{"compound": "V2O5", "space_group": "P21/m", "system": "temperature: 300", "measured": "V2O5 (Pmmn): thermal conductivity = 4.4 W/(m K) (298 K)", "method": "Boltzmann equation in PET-MAD, on a structure that the potential relaxed and DFT didn't", "mean lattice thermal conductivity at 300 K by the Boltzmann equation in a learned potential [W/(m K)]": 4.17, "lattice thermal conductivity in its best direction at 300 K by the Boltzmann equation in a learned potential [W/(m K)]": 7.87, "mean lattice thermal conductivity with one isotope of each element at 300 K by the Boltzmann equation in a learned potential [W/(m K)]": 4.18, "mean width of the phonons, as a share of their frequency, at 300 K by the Boltzmann equation in a learned potential [%]": 3.56, "share of the lattice thermal conductivity that is tunnelling between modes at 300 K by the Boltzmann equation in a learned potential [%]": 12.76, "share of the heat-carrying phonons' scattering that is by four-phonon collisions at 300 K by the Boltzmann equation in a learned potential [%]": 10.2}
{"compound": "HgSn2Se3", "space_group": "R3m", "method": "HSEsol", "calculated least direct gap [eV]": 0.52, "density [g/cm³]": 6.79, "energy above competing phases [meV/atom]": 55}
{"compound": "Mg2SnSe4", "space_group": "Cmmm", "system": "temperature: 300", "method": "Boltzmann equation in r2SCAN+rVV10", "mean lattice thermal conductivity at 300 K by the Boltzmann equation in r2SCAN [W/(m K)]": 3.36, "lattice thermal conductivity in r2SCAN with dispersion forces at 300 K in the worst direction [W/(m K)]": 2.32, "ratio of the lattice thermal conductivity in r2SCAN with dispersion forces at 300 K in the best direction to that in the worst": 2.3, "mean width of the phonons, as a share of their frequency, in r2SCAN with dispersion forces at 300 K [%]": 2.5, "share of the lattice thermal conductivity that is tunnelling between modes at 300 K by the Boltzmann equation in r2SCAN [%]": 5.16}
{"compound": "Na7Sr8Mg9", "space_group": "R-3m", "method": "r2SCAN, Reuss's bound at 300 K", "Reuss bulk modulus at 300 K by r2SCAN [GPa]": 15.8}
{"compound": "Ba16Ga8TaNb7O48", "space_group": "Fm-3m", "method": "r2SCAN", "formation energy [eV per atom]": -2.95}
{"compound": "C14 Ta2Ni3Si (20-23)", "method": "r2SCAN", "surface energy [J/m²]": 2.82}
{"compound": "Nb5Co4CuAl2Ge3", "space_group": "I-4m2", "method": "r2SCAN", "calculated band gap [eV]": 0.10}
{"compound": "LaTaO4", "space_group": "P21/c", "system": "temperature: 300", "method": "HSE06", "lattice thermal conductivity along c at 300 K by the Boltzmann equation in HSE06 [W/(m K)]": 1.35}
{"compound": "β-SrHfS3", "system": "wavelength: 546, thickness: 2000, diameter: 80, bias: 5, gap: HSE06, bands: semilocal", "method": "AMSET (on r2SCAN's bands)", "mobility of electrons in the photodiode [cm²/(V s)]": 31.1, "mobility of holes in the photodiode [cm²/(V s)]": 24.6}
{"compound": "pyrite-type FeSe2", "measured": "FeSe2 (phase not stated): formation enthalpy = -108.7 kJ/mol, or -0.3755 eV/atom (298.15 K, derived from measured decomposition enthalpy at 857 K, decomposition calorimetry)", "method": "LDA", "formation energy [eV per atom]": -0.46}
{"compound": "K2CuCdSiAs3 (010)", "space_group": "Pm", "method": "r2SCAN+rVV10", "remark": "may be polar", "surface energy [J/m²]": 0.62}
{"compound": "La3Au3Bi2Sb2", "space_group": "I213", "system": "temperature: 900, bands: hse06, doping: 20", "method": "Boltzmann transport at a constant relaxation time (r2SCAN's bands fitted to HSE06's, without spin-orbit coupling)", "Seebeck coefficient with 10²⁰ holes per cm³ at 900 K from the bands alone [μV/K]": 351, "conductivity mass with 10²⁰ holes per cm³ at 900 K [mₑ]": 1.55, "complexity factor with 10²⁰ holes per cm³ at 900 K": 1.9, "peak power factor with holes at 900 K for 10 fs [μW/(cm K²)]": 41.8, "peak power factor with holes at 900 K for 10 fs along the best axis [μW/(cm K²)]": 41.8, "ratio of the best axis's peak power factor with holes at 900 K to the worst axis's at that doping": 1.0}
{"compound": "rock-salt NbC", "space_group": "Fm-3m", "method": "G₀W₀@r2SCAN", "lifetime of electrons at 2 eV by G0W0 [fs]": 7.8, "inelastic mean free path of electrons at 2 eV by G0W0 [nm]": 4.6, "inelastic mean free path of electrons at 5 eV by G0W0 [nm]": 2.4, "lifetime of holes at 2 eV by G0W0 [fs]": 13.3, "inelastic mean free path of holes at 2 eV by G0W0 [nm]": 9.1}
{"compound": "GeSb2B6N6Te", "space_group": "P3", "method": "HSE06 with spin-orbit coupling", "overall share of the conduction edge's spins on one axis in HSE06 [%]": 50, "valley splitting of the valence edge in HSE06 [meV]": 0.000, "excess of the least direct gap over the band gap with spin-orbit coupling in HSE06 [eV]": 0.40}
{"compound": "CaC2 (100)", "space_group": "Pa-3", "method": "r2SCAN", "ionization potential [eV]": 5.56}
{"compound": "MoTc2Si", "space_group": "P4/mmm", "system": "spin-orbit: if heavy", "method": "anisotropic Eliashberg theory in r2SCAN", "superconducting temperature by anisotropic Eliashberg theory in r2SCAN, with any correction for spin-orbit coupling [K]": 7.9}